Calculated properties

Q: What does HSE06 on r2SCAN geometries give for an O atom (bonded to 2 In and 1 Ga; 3.10 Å from the defect) at an O vacancy holding one H (charge -1; as H on metal; the missing O was bonded to 3 In and 1 Zn; nearest metals Zn at 2.1 Å, In at 2.3 Å, In at 2.5 Å, In at 2.5 Å and In at 2.8 Å) in low-density amorphous InGaZnO4 (5.53 g/cm³) (remark: such values missed their lab check; a learned potential made the glass; it may ionize in a larger cell; metals trap two of the electrons, and in HSE06 such forms are almost never as stable as charge +1)?
A: The ¹⁷O C_Q is 5.59 MHz.

Task: estimate the r2SCAN result for an O atom (bonded to 3 Ga; 3.72 Å from the defect) at interstitial H (charge +1; as a hydroxyl; nearest metals Ga at 2.4 Å, Ga at 2.6 Å, In at 2.7 Å, Ga at 2.8 Å and Ga at 3.0 Å) in amorphous indium gallium zinc oxide with an atomic ratio of In:Ga:Zn = 2:3:1 (remark: such values missed their lab check; a learned potential made the glass).
Answer: ¹⁷O C_Q 5.50 MHz and electric field gradient asymmetry parameter 0.30

Q: What does LAK on r2SCAN geometries give for an O atom (bonded to 1 Ga and 2 Zn; 3.75 Å from the defect) at interstitial H (charge +1; as a hydroxyl; nearest metals Ga at 2.4 Å, Zn at 2.6 Å, Ga at 2.7 Å, Ga at 2.9 Å and Zn at 3.0 Å) in amorphous indium gallium zinc oxide with an atomic ratio of In:Ga:Zn = 1:3:2 (remark: such values missed their lab check; a learned potential made the glass)?
A: The ¹⁷O C_Q is 3.93 MHz.

Task: estimate the LAK on r2SCAN geometries result for an O atom (bonded to 1 Ga and 2 Zn; 2.35 Å from the defect) at an O vacancy holding two H (charge +2; as one H on metal and a hydroxyl; the missing O was bonded to 1 Ga and 2 Zn; nearest metals Ga at 1.9 Å, Zn at 2.0 Å, Zn at 2.5 Å, Ga at 3.3 Å and Zn at 3.4 Å) in amorphous indium gallium zinc oxide with an atomic ratio of In:Ga:Zn = 1:1:2 (remark: such values missed their lab check; a learned potential made the glass).
Answer: ¹⁷O C_Q 4.07 MHz

Q: What does r2SCAN give for an O atom (neighbours Ga at 1.83 Å (which has 5 O), Ga at 1.89 Å (5 O), Zn at 1.98 Å (4 O); 2.36 Å from the defect) at an O vacancy with one H 2.3 Å away (charge -1; as H on metal; the missing O was bonded to 1 In, 2 Ga and 1 Zn; the metals nearest to the vacant site are Ga at 1.6 Å, In at 1.7 Å, Ga at 2.5 Å, Zn at 2.6 Å and In at 3.7 Å) in amorphous In-Ga-Zn oxide (In:Ga:Zn = 1:2:1) (remark: such values missed their lab check; a learned potential made the glass; metals trap two of the electrons, and in HSE06 such forms are almost never as stable as charge +1)?
A: The ¹⁷O C_Q is 4.54 MHz and the electric field gradient asymmetry parameter is 0.37.

Q: What does r2SCAN with semicore states give for an O atom (bonded to 3 In and 1 Zn at 1.99 to 2.37 Å) in amorphous In-Ga-Zn oxide (In:Ga:Zn = 3:1:1) (defect-free, quenched sample 5) (remark: such values missed their lab check; a learned potential made the glass)?
A: The ¹⁷O C_Q is -2.72 MHz.

Q: What does r2SCAN give for an O atom (bonded to 1 Ga and 2 Zn; 2.56 Å from the defect) at interstitial H (charge -1; as H on metal; nearest metals Zn at 1.6 Å, Zn at 1.8 Å, Ga at 3.2 Å, Ga at 3.4 Å and Zn at 3.5 Å) in amorphous Ga-Zn oxide (Ga:Zn = 1:2) (remark: such values missed their lab check; a learned potential made the glass; usually not the lowest form at this charge; includes a lasting rearrangement of the glass)?
A: The ¹⁷O C_Q is 4.51 MHz and the electric field gradient asymmetry parameter is 0.33.

Task: estimate the r2SCAN with semicore states result for an O atom (bonded to 2 In and 2 Ga at 1.85 to 2.64 Å) in a-In-Ga-O (cation ratio In:Ga = 2:1) (defect-free quenched configuration #7) (remark: such values missed their lab check; a learned potential made the glass).
Answer: ¹⁷O C_Q 3.59 MHz